DFT results

GGA-PBE gives VWS₄ in R3m, no. 160 (remark: doubtful: it includes the strain energy of another functional's geometry) a formation enthalpy of -0.88 eV per atom.
GGA-PBE predicts that NbTiN₂ in P4/mmm, no. 123 has a formation enthalpy of -1.36 eV per atom.
AM05 gives B1 ZnO a formation enthalpy of -1.43 eV per atom. As measured, ZnO (P63mc) has a formation enthalpy of -83.17 kcal/mol (powder, 298 K, inactive, BET 0.5 m2/g).
PET-OMAD-S (machine-learned potential) predicts that NbP in P6₃/mmc, no. 194 (initial structure: wurtzite) has a formation enthalpy of -0.60 eV per atom.
MACE-MPA-0 (machine-learned potential) predicts that Ni₃CoSiGe₃ in Pm, no. 6 has a formation enthalpy of -0.35 eV per atom.
PET-MAD-S 1.6 (machine-learned potential) gives Ga7As2Sb5 in R3m a formation enthalpy of -0.27 eV per atom.
MACE-MPA-0 (machine-learned potential) predicts that ZnMgO₂ in Cm, no. 8 has a formation enthalpy of -2.18 eV per atom.
r²SCAN predicts that In₂O₃ in P3̄m1, no. 164 has a formation enthalpy of -1.68 eV per atom. As measured, In2O3 (bixbyite, Ia-3) has a formation enthalpy of -926 kJ/mol.
r2SCAN+rVV10 predicts that L12 Ni₃Mn in Pm3̄m, no. 221 (remark: doubtful: it includes the strain energy of another functional's geometry) has a formation enthalpy of -0.21 eV per atom.
LDA predicts that AlB₂N₃ in P6₃/mcm, no. 193 (remark: doubtful: it includes the strain energy of another functional's geometry) has a formation enthalpy of -1.29 eV per atom.
LDA gives AlIn₂Sb₃ in P3m1, no. 156 a formation enthalpy of -0.09 eV per atom.
r²SCAN predicts that NbTaO₅ in P1, no. 1 has a formation enthalpy of -2.93 eV per atom.